Computed values

- a single Gd adatom on Ag(111): r²SCAN+rVV10 nearest-neighbour distance to Ag at the saddle point for the most facile hop 2.78 angstrom, adatom z coordinate at the saddle point of the easiest hop, with the clean surface's topmost atom at z = 0 2.17 angstrom, Bader charge in the transition state (TS) of the easiest hop 1.23 e, Hirshfeld spin moment (absolute value) of the diffusing adatom at the top of the lowest hopping barrier 7.76 μB
- a single Ag adatom on one layer of pseudomorphic Ag on Ru(0001): r²SCAN+rVV10 (remark: the added element's arrangement is assumed) nearest-neighbour distance to Ag at the saddle point for the most facile hop 2.67 angstrom, adatom z coordinate at the saddle point of the easiest hop, with the clean surface's topmost atom at z = 0 2.20 angstrom, Bader charge in the transition state (TS) of the easiest hop 0.05 e, Hirshfeld spin moment (absolute value) of the diffusing adatom at the top of the lowest hopping barrier 0.00 μB
- isolated Mo adatom on 1 ML pseudomorphic Ag/Mo(110): r²SCAN+rVV10 (remark: the clean slab's structure differs between functionals; the added element's arrangement is assumed) nearest-neighbour distance to Ag at the saddle point for the most facile hop 2.75 angstrom, adatom z coordinate at the saddle point of the easiest hop, with the clean surface's topmost atom at z = 0 2.27 angstrom, Bader charge in the transition state (TS) of the easiest hop 0.36 e, Hirshfeld spin moment (absolute value) of the diffusing adatom at the top of the lowest hopping barrier 4.60 μB
- single adsorbed silver atom on a pseudomorphic silver double layer supported on W(110): r²SCAN+rVV10 (remark: probably depends on the cell's size; the added element's arrangement is assumed) nearest-neighbour distance to Ag at the saddle point for the most facile hop 2.66 angstrom, adatom z coordinate at the saddle point of the easiest hop, with the clean surface's topmost atom at z = 0 2.17 angstrom, Bader charge in the transition state (TS) of the easiest hop -0.01 e, Hirshfeld spin moment (absolute value) of the diffusing adatom at the top of the lowest hopping barrier 0.00 μB